We ran r2SCAN on AlB2-type YSi2 and found that its imaginary part of the interband dielectric function at 3 eV is 9.1 and its imaginary part of the interband dielectric function at 5 eV is 10.

When Y7Pt2S2 (Imm2) is calculated with r2SCAN, the imaginary part of the interband dielectric function at 0.5 eV is 39, the imaginary part of the interband dielectric function at 0.75 eV is 30, the imaginary part of the interband dielectric function at 1 eV is 24, the imaginary part of the interband dielectric function at 1.25 eV is 21, the imaginary part of the interband dielectric function at 1.5 eV is 18 and the imaginary part of the interband dielectric function at 2 eV is 13.